First-principles data

According to transition-state theory on rev-vdW-DF2//r2SCAN+rVV10, the reaction AlMe2(OiPr) → AlC4H10O* + CH3* (AlMe2(OiPr) = isopropoxodimethylaluminium) at a full inhibitor layer of butanethiol (bound by BuSH → C4H9S* + ½ H2; 6.1 per nm²), less one molecule per cell, on W (110), bare (1.48 nm² surface unit cell, gas-phase pressure of 10 Pa) (remark: not checked against measurements; from a constrained structure, not a true saddle; the inhibitors move aside, over an unknown barrier; the reference layer relaxed to a lower form; the top may be a constrained point on the way into the layer; with estimated vibrations) has a log10(k/s⁻¹) from the adsorbed state at 250 °C of -0.6. According to transition-state theory on optB88-vdW//r2SCAN+rVV10, bis(cyclopentadienyl)ruthenium adsorbed on NH₂-functionalized α-cristobalite SiO₂(101) (4.9 groups nm⁻²) (1.63 nm² surface unit cell, gas-phase pressure of 10 Pa) (remark: not checked against measurements; the slab has a lower form; the surface is metastable, as it has a lower form) has a log10 θ_mol,eq (fractional, non-reactive) at 250 °C of -4.5. According to transition-state theory on optB88-vdW//r2SCAN+rVV10, tris(methylcyclopentadienyl)yttrium adsorbed on a full inhibitor layer of butanethiol (bound by BuSH + OH* → C4H9S* + H2O; 3.3 per nm²), less one molecule per cell, on amorphous HfO2 with 6.7 OH per nm² (1.19 nm² cell) (remark: not checked against measurements; one patch of a glass that a learned potential made; with estimated vibrations) has an Arrhenius parameter E_a of molecular desorption at 250 °C of 1.65 eV, a log10 of the molecular desorption rate constant in s⁻¹ at 150 °C of 0.2, a log10 of the molecular desorption rate constant in s⁻¹ at 250 °C of 3.9 and a log10 of the molecular desorption rate constant in s⁻¹ at 350 °C of 6.5. According to r2SCAN+rVV10, the reaction MoF6 → MoF5* + F* at a full inhibitor layer of 3-hexyne (bound by hexyne → C6H9* + ½ H2; 3.3 per nm²) on Mo (110), bare (1.54 nm² supercell) (remark: not checked against measurements; the top may be a constrained point on the way into the layer) has an inhibitor-induced shift in transition-state energy (inhibited minus uninhibited surface, each at its best site) of 2.55 eV. According to transition-state theory on rev-vdW-DF2//r2SCAN+rVV10, the reaction MoCl5 → MoCl4* + Cl* at a full inhibitor layer of imidazole (bound by imidazole → C3H3N2* + ½ H2; 3.9 per nm²) on bare TiN(100) (1.78 nm² cell, gas at 10 Pa) (remark: not checked against measurements; from a constrained structure, not a true saddle; other bonds change too; the product can fall back, so it assumes a further step that takes 1 s; with estimated vibrations) has a log10 of the net rate per site in s⁻¹ at 250 °C, ignoring competing reactions of 1.9, a log10 of the net rate per site in s⁻¹ at 400 °C, ignoring competing reactions of -1.9 and a log10 of the net rate per site in s⁻¹ at 550 °C, ignoring competing reactions of -4.2. According to rev-vdW-DF2//r2SCAN+rVV10, the reaction Ru(tmm)(CO)3 → Ru(tmm)(CO)2* + CO* (Ru(tmm)(CO)3 = tricarbonyl(trimethylenemethane)ruthenium) at a full inhibitor layer of (dimethylamino)dimethyl(octyl)silane (bound by SiMe2(nOct)(NMe2) → SiC12H28N* + ½ H2; 1.3 per nm²), less one molecule per cell, on Cu (111), bare (1.48 nm² supercell) (remark: not checked against measurements) has an E_TS − E(separated reactants) of -0.17 eV, an energy barrier with respect to the adsorbed state of 0.46 eV, an inhibitor-induced shift in transition-state energy (inhibited minus uninhibited surface, each at its best site) of -0.12 eV and a ΔE, separated reactants → adsorbed products of -1.07 eV. According to transition-state theory on rev-vdW-DF2//r2SCAN+rVV10, the reaction Ru(acac)3 → Ru(acac)2* + acac* (Ru(acac)3 = tris(acetylacetonato)ruthenium) on amorphous Al₂O₃ film surface with an areal OH density of 7.2/nm² (2.22 nm² surface unit cell, gas-phase pressure of 10 Pa) (remark: this method missed its lab check on sticking probabilities; a lower, reacted state exists; one patch of a glass that a learned potential made; the slab has a lower form; with estimated vibrations) has a log10(k/s⁻¹) from the adsorbed state at 250 °C of -7.4. At the HSE06-D3(BJ)//r2SCAN+rVV10 level, the reaction N-H* + MoCl5 → N-MoCl4* + HCl at a full inhibitor layer of butanethiol (bound by BuSH + NH2* → C4H9S* + NH3; 3.4 per nm²), less one molecule per cell, on Si(100)-(2×1) with one Si–NH₂ and one Si–H per dimer and all Si–NH₂ sites along the same edge of the row (1.18 nm² supercell) (remark: not checked against measurements; from a constrained structure, not a true saddle; the products lie above the transition state) shows an E_TS − E(separated reactants) of -0.66 eV and an inhibitor-induced shift in transition-state energy (inhibited minus uninhibited surface, each at its best site) of 0.66 eV. According to RPBE//r2SCAN+rVV10, (ethylcyclopentadienyl)(pyrrolyl)ruthenium adsorbed on distorted cubic TaN(100), bare (1.54 nm² supercell) (remark: not checked against measurements; a structure isn't fully relaxed; its electronic state is in doubt; the adsorbed molecule has a nearly broken bond; the ideal slab's distortion is peculiar to this cell) has a molecular adsorption energy (negative if bound) of -0.64 eV. At the r2SCAN+rVV10 level, the reaction C8H17S* → C8H17* + S* at a full inhibitor layer of 1-octanethiol (bound by OctSH → C8H17S* + ½ H2; 5.7 per nm²) on Ru (0001), bare (1.57 nm² supercell) shows a d_TS(S–C) of the bond cleaved in the reaction of 2.48 Å, a lower bound on the magnitude of the imaginary vibrational frequency at the transition state of 139 cm⁻¹ and a ZPE correction to E_a of -0.07 eV. At the optB88-vdW//r2SCAN+rVV10 level, H2 adsorbed on a full inhibitor layer of butyltrihydroxysilane (bound by Si(nBu)(OH)3 + NH2* → SiC4H11O3* + NH3; 3.4 per nm²) on NH₂/NH-terminated amorphous Si₃N₄ (4.3 NH₂/nm², 4.3 NH/nm²) (1.16 nm² supercell) (remark: r2SCAN+rVV10 missed its lab check on layers' densities and losses; one patch of a glass that a learned potential made; the slab has a lower form) shows a molecular adsorption energy (negative if bound) of -0.07 eV. At the RPBE//r2SCAN+rVV10 level, H2O adsorbed on a full inhibitor layer of butanal (bound by butanal → C4H7O* + H*; 3.8 per nm²) on clean (001) surface of C54-type TiSi₂ (1.57 nm² supercell) (remark: r2SCAN+rVV10 missed its lab check on layers' densities and losses; the slab has a lower form) shows a molecular adsorption energy (negative if bound) of -0.08 eV.